Compound	Space group	Case	Theory	Result
monoclinic MoZr2HfC2N2	No. 8	SL with (m, n) = (1, 1)	DFT (r2SCAN)	mean distance from N to its 6 nearest neighbours 2.323 Å; mean distance from C to its 6 nearest neighbours 2.309 Å
HfZrN2	C2/m	-	DFT-PBEsol	mean distance from N to its 6 nearest neighbours 2.263 Å